Simulation summary

Formula & Space group & Functional & Result \\
\hline
Y3Bi5O8I8 & Cmm2 & DFT-HSE06 & calculated band gap 3.1 eV \\
Mg7MnO8 & Fm-3m & r²SCAN+U & shear modulus 123 GPa; Young's modulus 295 GPa \\